compound	space group	case	method	remark	result
Cd1 Mg1 Te3 Zn1	No. 156	neutral Zn_Cd, 24-site supercell, all Δμ = 0 relative to the elemental phases	DFT-PBE	-	formation energy 0.00 eV
Ga2 S1 Te1	-	nanosheet	PET-OMat-S (machine-learned potential)	-	highest zone-centre vibration of the computed cell 291.8 cm⁻¹
Mg1 O2 Zn1	No. 156	Ga_Zn (site 1 of 2), doped with 12.5% gallium	DFT-PBEsol	-	lattice constant a 3.267 Å; lattice constant c 10.35 Å; mean distance from the doped site to its 4 nearest neighbours 1.897 Å; change in volume per atom 0.848 %
Co1 Pd1 Si4	No. 123	Au_Pd, 1/4 substitution	LAK	-	density of states within about 0.4 eV of the Fermi level 0.186 states/eV per atom
Al1 In1 O3	No. 161	(11-20) slab, 10.3 Å slab	hybrid DFT (HSE06)	-	ionization energy 7.70 eV
Cd3HgSeTe3	R3m	(11-20) surface, 9.1 Å film	DFT-PBEsol	-	surface energy 0.23 J/m²
Y3In2Al3N8	Cm	-	DFT-PBEsol	-	electron effective mass 0.47 electron masses
Ti4C3N	Pm-3m	-	DFT-PBEsol	-	density 5.154 g/cm³; mean distance to the nearest neighbour 2.135 Å; lattice constant a 4.269 Å; mean distance from N to its 6 nearest neighbours 2.135 Å; mean distance from C to its 6 nearest neighbours 2.135 Å
Al6 As8 B1 Ga1	No. 156	-	MACE-MPA-0 (machine-learned potential)	-	shear modulus (Hill average) 32.37 GPa; Young's modulus (Hill average) 85.41 GPa; elastic constant C11 123.7 GPa; elastic constant C12 62.32 GPa; elastic constant C13 45.25 GPa; elastic constant C33 156.5 GPa
Br1 Cl1 Li1 Na1	No. 160	S_Br, biaxial ε∥ = -1.5% on (0001), doping level 1/7	optB86b-vdW	-	calculated widest gap near the Fermi level 3.883 eV; calculated gap between filled and empty levels 0.000 eV
Ge3 Si1 Sn2	No. 156	In_Sn (site 2 of 2), doped with 12.5% indium	DFT-PBEsol	-	lattice constant a 4.168 Å; lattice constant c 10.35 Å; mean distance from the doped site to its 4 nearest neighbours 2.595 Å; change in volume per atom -0.299 %
gallium nitride	-	(10-10) slab, 5.6 Å slab	PBE+D3(BJ)	doubtful: it includes the strain energy of another functional's geometry	surface energy 1.74 J/m²